Simulation summary

PdPt$_2$Rh [R-3m] / r2SCAN meta-GGA / mean spins with what they induce (Rh) 1.1 μB / mean spins with what they induce (Pd) 0.33 μB / mean spins with what they induce (Pt) 0.40 μB
AgB$_2$O$_6$Zr [C2/c] / r2SCAN meta-GGA / mean spins with what they induce (Ag) 1 μB
AlRh$_2$V [P4/mmm] / r2SCAN meta-GGA / mean spins with what they induce (V) 1.05 μB
KHg2PdBr8 [P-1] / r2SCAN+rVV10 / mean spins with what they induce (Pd) 1 μB